formula  space group  system  functional  remark  result
monoclinic hafnia  -  pair made of N at the O position and S at the O position, ground-state configuration in each charge state  HSE06  not checked against measurements  relaxation volume (charge +1, Fermi level at the valence band top) 6.9 Å³; relaxation volume (charge +1, Fermi level at the conduction band bottom) 7.0 Å³; slope of the formation energy with tensile biaxial strain in the (001) plane (charge +1, Fermi level at the valence band top) -240 meV/%; slope of the formation energy with tensile strain under uniaxial stress along [100] (charge +1, Fermi level at the valence band top) -32 meV/%
4H-silicon carbide  -  pair made of Sc at the Si position and vanadium at the Si position, ground-state configuration in each charge state  HSEsol  not checked against measurements  relaxation volume (charge 0) 10.8 Å³; slope of the formation energy with tensile biaxial strain in the (001) plane (charge 0) -364 meV/%; slope of the formation energy with tensile strain under uniaxial stress along [100] (charge 0, minimum over orientations) -149 meV/%; slope of the formation energy with tensile strain under uniaxial stress along [100] (charge 0, maximum over orientations) -131 meV/%
wurtzite gallium nitride  No. 186  pair made of Fe at the Ga position and a native N interstitial, ground-state configuration in each charge state  HSE06  not checked against measurements  relaxation volume (charge -1, Fermi level at the valence band top) 10.2 Å³; relaxation volume (charge -1, Fermi level at the conduction band bottom) 4.1 Å³; slope of the formation energy with tensile biaxial strain in the (001) plane (charge -1, Fermi level at the valence band top) -200 meV/%; slope of the formation energy with tensile strain under uniaxial stress along [100] (charge -1, Fermi level at the valence band top, minimum over orientations) -103 meV/%; slope of the formation energy with tensile strain under uniaxial stress along [100] (charge -1, Fermi level at the valence band top, maximum over orientations) -50 meV/%
zincblende gallium phosphide  -  Ta at the Ga position, ground-state configuration in each charge state  DD-r2SCAN  not checked against measurements  relaxation volume (charge 0) 7.3 Å³; slope of the formation energy with tensile biaxial strain in the (001) plane (charge 0) -48 meV/%; slope of the formation energy with tensile strain under uniaxial stress along [110] (charge 0) -23 meV/%
beta-gallium(III) oxide  No. 12  pair made of N at the O position and a native Ga interstitial, ground-state configuration in each charge state  HSE06  not checked against measurements  relaxation volume (charge +2, Fermi level at the valence band top) 16.8 Å³; relaxation volume (charge +2, Fermi level at the conduction band bottom) 31.6 Å³; slope of the formation energy with tensile biaxial strain in the (001) plane (charge +2, Fermi level at the valence band top) -232 meV/%; slope of the formation energy with tensile strain under uniaxial stress along [100] (charge +2, Fermi level at the valence band top) -115 meV/%
hexagonal germania  -  pair made of Al at the Ge position and Y at the Ge position, ground-state configuration in each charge state  HSEsol  not checked against measurements  relaxation volume (charge -1, Fermi level at the valence band top) 23.7 Å³; relaxation volume (charge -1, Fermi level at the conduction band bottom) 16.5 Å³
HZO  No. 7  pair made of Ta at the Hf position and the Zr vacancy, chemically ordered alloy, most stable configuration at every charge state  r2SCAN  not checked against measurements  relaxation volume (charge -4, Fermi level at the valence band top) 8.5 Å³; relaxation volume (charge -4, Fermi level at the conduction band bottom) 0.2 Å³
aluminum nitride  No. 216  arsenic replacing aluminum at the intrinsic stacking fault on the (111) plane, q = 0  r2SCAN (VASP)  -  relaxation volume (far from the fault) 4.9 Å³
diamond cubic Si  Fd-3m  Zn on Si's site next to interstitial Co, in its lowest form at each charge  HSE06  the spin is unsure  relaxation volume (charge +1, Fermi level at the valence band top) 6.4 Å³; relaxation volume (charge +1, Fermi level at the conduction band bottom) 3.6 Å³; slope of the formation energy with tensile biaxial strain in the (001) plane (charge +1, Fermi level at the valence band top) -49 meV/%; slope of the formation energy with tensile strain under uniaxial stress along [110] (charge +1, Fermi level at the valence band top, minimum over orientations) -58 meV/%; slope of the formation energy with tensile strain under uniaxial stress along [110] (charge +1, Fermi level at the valence band top, maximum over orientations) 12 meV/%